Calculated properties

Q: What does HSE06 on r²SCAN geometries give for a Zn atom (bonded to 4 O; 3.64 Å from the defect) at an O vacancy (charge +2; the missing O was bonded to 2 In and 2 Zn; nearest metals Zn at 2.3 Å, Zn at 2.4 Å, In at 2.5 Å, In at 2.6 Å and Zn at 2.9 Å) in amorphous In-Zn-O with In:Zn = 1:3 (remark: such values missed their lab check; a learned potential made the glass)?
A: The ⁶⁷Zn NMR quadrupolar coupling parameter C_Q is 12.1 MHz.

Task: estimate the LAK on r²SCAN geometries result for a Zn atom (bonded to 4 O; 2.37 Å from the defect) at interstitial H (charge +1; as a hydroxyl; nearest metals Zn at 2.4 Å, Zn at 2.4 Å, Zn at 2.5 Å, Zn at 2.6 Å and Zn at 2.7 Å) in amorphous In-Zn-O with In:Zn = 1:5 (remark: such values missed their lab check; a learned potential made the glass; includes a lasting rearrangement of the glass).
Answer: ⁶⁷Zn NMR quadrupolar coupling parameter C_Q -14.7 MHz

Q: What does r2SCAN give for a Zn atom (bonded to 4 O at 1.92 to 2.10 Å) in a-InGaZnO (In:Ga:Zn = 2:1:3) (defect-free quenched configuration #7) (remark: such values missed their lab check; a learned potential made the glass)?
A: The ⁶⁷Zn NMR quadrupolar coupling parameter C_Q is 29.0 MHz and the electric field gradient asymmetry parameter is 0.57.

Task: estimate the HSE06 on r²SCAN geometries result for a Zn atom (bonded to 5 O; 2.48 Å from the defect) at two interstitial H from a split H2 (charge 0; as one H on metal and a hydroxyl; the metals nearest to either H are Zn at 1.6 Å, Zn at 2.4 Å, Zn at 2.4 Å, Zn at 2.5 Å and In at 2.6 Å) in amorphous In-Zn oxide (In:Zn = 1:2) (remark: such values missed their lab check; a learned potential made the glass).
Answer: ⁶⁷Zn NMR quadrupolar coupling parameter C_Q 22.2 MHz

Q: What does r2SCAN give for a Zn atom (bonded to 4 O; 3.72 Å from the defect) at an O vacancy holding one H (charge +1; as H on metal; the missing O was bonded to 2 Ga and 1 Zn; nearest metals Ga at 1.5 Å, Ga at 2.1 Å, Zn at 2.3 Å, Ga at 3.3 Å and Ga at 3.4 Å) in amorphous Ga-Zn-O with Ga:Zn = 1:1 (remark: such values missed their lab check; a learned potential made the glass)?
A: The ⁶⁷Zn NMR quadrupolar coupling parameter C_Q is 16.2 MHz and the electric field gradient asymmetry parameter is 0.34.

Task: estimate the r2SCAN result for a Zn atom (bonded to 4 O; 3.33 Å from the defect) at an O vacancy holding one H (charge -1; as H on metal; the missing O was bonded to 4 In; nearest metals In at 2.1 Å, In at 2.1 Å, In at 2.5 Å, In at 2.6 Å and In at 2.8 Å) in a-InGaZnO (In:Ga:Zn = 3:1:1) (remark: such values missed their lab check; a learned potential made the glass; it may ionize in a larger cell; metals trap two of the electrons, and in HSE06 such forms are almost never as stable as charge +1).
Answer: ⁶⁷Zn NMR quadrupolar coupling parameter C_Q 15.4 MHz and electric field gradient asymmetry parameter 0.56

Q: What does r2SCAN give for a Zn atom (bonded to 4 O at 1.96 to 2.08 Å) in amorphous In-Zn-O with In:Zn = 1:1 (defect-free quenched configuration #5) (remark: such values missed their lab check; a learned potential made the glass)?
A: The ⁶⁷Zn NMR quadrupolar coupling parameter C_Q is -15.5 MHz and the electric field gradient asymmetry parameter is 0.65.

Task: estimate the HSE06 on r²SCAN geometries result for a Zn atom (bonded to 4 O; 3.62 Å from the defect) at an O vacancy (charge +2; the missing O was bonded to 1 Ga and 3 Zn; nearest metals Zn at 2.0 Å, Zn at 2.5 Å, Zn at 2.8 Å, Zn at 2.8 Å and Ga at 3.0 Å) in a-InGaZnO (In:Ga:Zn = 1:3:6) (remark: such values missed their lab check; a learned potential made the glass; includes a lasting rearrangement of the glass).
Answer: ⁶⁷Zn NMR quadrupolar coupling parameter C_Q 16.1 MHz

Task: estimate the HSE06 on r²SCAN geometries result for a Zn atom (bonded to 3 O; to 4 O without the defect; 3.62 Å from the defect) at interstitial H (charge -1; as H on metal; nearest metals Zn at 1.8 Å, In at 1.9 Å, Ga at 2.9 Å, Zn at 2.9 Å and In at 3.1 Å) in amorphous In-Ga-Zn oxide (In:Ga:Zn = 1:4:1) (remark: such values missed their lab check; a learned potential made the glass; usually not the lowest form at this charge).
Answer: ⁶⁷Zn NMR quadrupolar coupling parameter C_Q -49.1 MHz

Task: estimate the LAK on r²SCAN geometries result for a Zn atom (bonded to 4 O; 3.72 Å from the defect) at an O vacancy holding one H (charge -1; as H on metal; the missing O was bonded to 2 Ga and 1 Zn; nearest metals Ga at 1.5 Å, Ga at 1.7 Å, Zn at 2.1 Å, Zn at 3.2 Å and Zn at 3.4 Å) in amorphous In-Ga-Zn oxide (In:Ga:Zn = 1:1:2) (remark: such values missed their lab check; a learned potential made the glass; metals trap two of the electrons, and in HSE06 such forms are almost never as stable as charge +1).
Answer: ⁶⁷Zn NMR quadrupolar coupling parameter C_Q -14.1 MHz

Task: estimate the HSE06 on r²SCAN geometries result for a Zn atom (bonded to 4 O; 3.75 Å from the defect) at an O vacancy (charge +2; the missing O was bonded to 4 Zn; nearest metals Zn at 2.5 Å, Zn at 2.6 Å, Zn at 2.6 Å, Zn at 2.9 Å and Zn at 3.0 Å) in a-InGaZnO (In:Ga:Zn = 5:1:6) (remark: such values missed their lab check; a learned potential made the glass).
Answer: ⁶⁷Zn NMR quadrupolar coupling parameter C_Q 23.6 MHz

Q: What does LAK on r²SCAN geometries give for a Zn atom (bonded to 4 O; 3.74 Å from the defect) at an O vacancy holding one H (charge -1; as H on metal; the missing O was bonded to 2 Ga and 1 Zn; nearest metals Ga at 1.5 Å, Ga at 1.7 Å, Zn at 2.3 Å, Ga at 3.2 Å and Ga at 3.3 Å) in amorphous In-Ga-Zn oxide (In:Ga:Zn = 1:3:2) (remark: such values missed their lab check; a learned potential made the glass; metals trap two of the electrons, and in HSE06 such forms are almost never as stable as charge +1)?
A: The ⁶⁷Zn NMR quadrupolar coupling parameter C_Q is -32.7 MHz.

Q: What does r2SCAN give for a Zn atom (bonded to 3 O and 1 H; to 4 O without the defect; 1.76 Å from the defect) at an O vacancy holding one H (charge +1; as H on metal; the missing O was bonded to 1 Ga and 2 Zn; nearest metals Ga at 1.7 Å, Zn at 1.9 Å, Zn at 3.3 Å, Zn at 3.3 Å and Ga at 3.3 Å) in amorphous Ga-Zn oxide (Ga:Zn = 1:2) (remark: such values missed their lab check; a learned potential made the glass)?
A: The ⁶⁷Zn NMR quadrupolar coupling parameter C_Q is 15.8 MHz and the electric field gradient asymmetry parameter is 0.86.

Task: estimate the LAK on r²SCAN geometries result for a Zn atom (bonded to 3 O; to 4 O without the defect; 1.58 Å from the defect) at an O vacancy (charge 0; the missing O was bonded to 1 In and 3 Zn; nearest metals Zn at 1.5 Å, Zn at 1.6 Å, Zn at 1.6 Å, In at 2.4 Å and Zn at 3.6 Å) in a-InGaZnO (In:Ga:Zn = 1:1:4) (remark: such values missed their lab check; a learned potential made the glass).
Answer: ⁶⁷Zn NMR quadrupolar coupling parameter C_Q -16.9 MHz

Task: estimate the HSE06 on r²SCAN geometries result for a Zn atom (bonded to 4 O; 3.42 Å from the defect) at an O vacancy (charge +2; the missing O was bonded to 2 In, 1 Ga and 1 Zn; nearest metals In at 1.9 Å, Ga at 2.0 Å, In at 2.6 Å, In at 2.9 Å and Zn at 3.2 Å) in a-InGaZnO (In:Ga:Zn = 3:1:2) (remark: such values missed their lab check; a learned potential made the glass; includes a lasting rearrangement of the glass; the sign means little, as η is near 1).
Answer: ⁶⁷Zn NMR quadrupolar coupling parameter C_Q 5.2 MHz

Q: What does r2SCAN give for a Zn atom (bonded to 3 O; to 4 O without the defect; 2.70 Å from the defect) at an O vacancy holding one H (charge -1; as H on metal; the missing O was bonded to 1 In, 1 Ga and 2 Zn; nearest metals Ga at 1.8 Å, Zn at 2.1 Å, In at 2.4 Å, Zn at 2.7 Å and Ga at 3.2 Å) in amorphous In-Ga-Zn oxide (In:Ga:Zn = 3:2:1) (remark: such values missed their lab check; a learned potential made the glass; it may ionize in a larger cell; metals trap two of the electrons, and in HSE06 such forms are almost never as stable as charge +1)?
A: The ⁶⁷Zn NMR quadrupolar coupling parameter C_Q is 54.3 MHz and the electric field gradient asymmetry parameter is 0.46.